{"formula": "(0 1 0)-oriented monoclinic BaSr₅O₆ surface", "sg": "C2/m", "case": "thickness t = 5.5 Å", "xc": "SG4", "IP [eV]": 2.61}
{"formula": "NbSe₂I₂", "case": "V(Se)× (site 1 of 2) in a sheet, periodic cell with 30 atoms", "xc": "HSE06", "calculated largest gap near E_F [eV]": 2.104, "calculated E_gap (HOMO-LUMO) [eV]": 2.104}
{"formula": "RbAlSe2", "sg": "C2/c", "xc": "PBEsol+D3", "volume per atom [Å³ per atom]": 30.1}
{"formula": "cubic TiV₃", "sg": "Fm-3m", "case": "Mg(Ti), substituted fraction x = 1/8", "xc": "r2SCAN", "lattice constant a [Å]": 6.099, "⟨d_NN⟩ (dopant site, 8-fold coordination) [Å]": 2.720, "per-atom volume change ΔV/V_0 [%]": 0.506}
{"formula": "tetragonal HfTaSi", "sg": "P4/mbm", "xc": "PBEsol", "formation energy [eV atom⁻¹]": -0.70}
{"formula": "monoclinic SrYPd₂", "sg": "Pm", "xc": "optB88-vdW", "remark": "doubtful: it includes the strain energy of another functional's geometry", "mixing enthalpy with respect to Cmcm YPd and Cmcm SrPd [meV/atom]": 54.42}
{"formula": "(1 1 0)-oriented tetragonal La₄PdAg₃ surface", "sg": "P4/mmm", "case": "thickness t = 10.6 Å", "xc": "PET-OMat-S (machine-learned potential)", "surface energy γ [J/m^2]": 0.57}
{"formula": "YIr2P2", "case": "(100) film, about 8 Å thick (on the ordered crystal's own axes), with Rh for the outermost Ir", "xc": "PBEsol+DMFT", "largest paramagnetic-state d-shell local moment at long times [μ_B]": 0.053, "highest instantaneous on-site magnetic moment of the d electrons [μ_B]": 1.172, "quasiparticle mass renormalisation": 1.012}
{"formula": "(0 1 0)-oriented orthorhombic V₅Ir surface", "sg": "Cmmm", "case": "thickness t = 6.2 Å", "xc": "r2SCAN", "surface energy γ [J/m^2]": 3.39}
{"formula": "Hf2TaRu", "sg": "P4/mmm", "case": "Sc substituting for Hf, 1 in 16", "xc": "PET-MAD-S 1.6 (machine-learned potential)", "ΔE_sub [eV]": 0.19}
{"formula": "Pd6HfGe4", "sg": "P-6m2", "xc": "HSE06", "formation energy [eV atom⁻¹]": -0.69}
{"formula": "monoclinic Sn₂InSbSe₅", "sg": "P2₁", "case": "Al(Sn) (2-fold site), substituted fraction x = 1/8", "xc": "HSE06", "calculated largest gap near E_F [eV]": 1.190, "calculated E_gap (HOMO-LUMO) [eV]": 0.000}
{"formula": "Au5Ag4", "sg": "I4/mmm", "case": "neutral Ag vacancy, 27-atom cell, Au-rich", "xc": "PET-MAD-S 1.6 (machine-learned potential)", "formation enthalpy [eV]": 0.68}
{"formula": "rhombohedral MgZn₂WO₆", "sg": "R3", "case": "In(Zn) (3-fold site), substituted fraction x = 1/8", "xc": "PBEsol", "ΔE_sub [eV]": 1.03}
{"formula": "orthorhombic Hf₂WTiO₈", "sg": "Cmm2", "xc": "PBEsol", "magnetic moment per atom [μB/atom]": 0.17}
{"formula": "Mg2NiBr6", "sg": "C2/m", "case": "sheet, 2 layers", "xc": "PBEsol+DMFT", "largest paramagnetic-state d-shell local moment at long times [μ_B]": 1.884, "highest instantaneous on-site magnetic moment of the d electrons [μ_B]": 1.916}
{"formula": "(1 1 0)-oriented half-Heusler ScNiSb surface", "sg": "F-43m", "case": "thickness t = 10.7 Å", "xc": "r2SCAN", "surface energy γ [J/m^2]": 1.51}
{"formula": "orthorhombic ordered Sn₀.₆Si₀.₃Ge₀.₁", "sg": "Imm2", "xc": "PET-OMAD-S (machine-learned potential)", "volume per atom [Å³ per atom]": 28.5}
{"formula": "CuGaCr4S8", "sg": "F-43m", "case": "neutral Cu-on-S antisite (next to 3 Cr and 1 Cu), 28-atom cell", "xc": "r2SCAN", "remark": "not the ground state; doubtful: the moment doesn't fit the electron count, so bands are partly filled on this k-mesh", "net magnetic moment of the simulation cell (spin only) [μ_B]": 24.25, "largest on-site spin moment [μ_B]": 2.988}
{"formula": "Rb2Ag2CdHgSe4", "sg": "C222", "xc": "PBEsol", "volume per atom [Å³ per atom]": 26.5}
{"formula": "hexagonal CaPt₃Cu₂", "sg": "P6/mmm", "case": "Ca(Cu)×, 36-atom supercell, referenced to the pure elements", "xc": "r2SCAN", "formation enthalpy [eV]": -0.18}
{"formula": "monoclinic Ti₄WGe₃", "sg": "C2/c", "case": "V(Ge)× (next to 2 Ge and 8 Ti), periodic cell with 32 atoms", "xc": "r2SCAN", "mean density of states in a window of roughly ±0.4 eV centred on E_F [states/eV per atom]": 0.801}
{"formula": "(0 1 0)-oriented laurionite-type BaHOCl surface", "case": "thickness t = 4.8 Å", "xc": "HSE06", "electron affinity [eV]": 1.15}
{"formula": "Ba2As", "sg": "Fm-3m", "case": "(110) surface, 16.4 Å film", "xc": "vdW-DF2", "mean density of states in a window of roughly ±0.2 eV centred on E_F [states/eV per atom]": 1.340}
{"formula": "orthorhombic Fe₄NiAl₃", "sg": "Cmmm", "xc": "LDA", "remark": "doubtful: the cell and its end members may not have kept one structure", "mixing enthalpy with respect to Cmmm Fe₅Al₃ and Cmmm Ni₅Al₃ [meV/atom]": 112.0}
{"formula": "TlCrOsO6", "sg": "P312", "case": "(11-20) surface, 5.1 Å film", "xc": "PBEsol", "IP [eV]": 6.07}
{"formula": "Rb2NaMnF6", "case": "(100) film, about 12 Å thick, with Br for the outermost F", "xc": "HSE12", "remark": "doubtful: the k-mesh, or the interpolation on it, may be too coarse", "magnetic moment per atom [μB/atom]": 0.43}
{"formula": "hexagonal Zr₂InN", "sg": "P6₃/mmc", "xc": "r2SCAN", "volume per atom [Å³ per atom]": 17.5}
{"formula": "monoclinic Cu₄GaGe", "sg": "C2/m", "case": "V(Ga)×, 24-atom supercell, referenced to the pure elements", "xc": "r2SCAN+D3(BJ)-ATM+SOC", "remark": "doubtful: it includes the strain energy of another functional's geometry", "formation enthalpy [eV]": 1.55}
{"formula": "tetragonal AgIn₄", "sg": "I4/mmm", "xc": "r2SCAN", "volume per atom [Å³ per atom]": 23.9}
{"formula": "γ2-Mn₅Al₈", "case": "Pd(Al) (next to 9 Al and 3 Mn), substituted fraction x = 1/16", "xc": "PBEsol", "ΔE_sub [eV]": -1.34}
{"formula": "CaF2", "sg": "Fm-3m", "case": "Te substituting for Ca, 1 in 8", "xc": "PBEsol", "net magnetic moment of the simulation cell (spin only) [μ_B]": 2, "largest on-site spin moment [μ_B]": 0.622}